DFT results

When Ba2FePaO6 in #225 is calculated with r2SCAN+U, the formation energy is -3.17 eV per atom.
We ran HSE06 hybrid DFT on LuOF in R-3m and found that its calculated minimum vertical gap between the valence and conduction bands is 7.08 eV.
When CaAlTiN3 in #186 is calculated with GGA-PBE, the calculated minimum vertical gap between the valence and conduction bands is 1.69 eV.
We ran r2SCAN+U on Hg2FeWO6 in #12 and found that its calculated minimum vertical gap between the valence and conduction bands is 2.06 eV.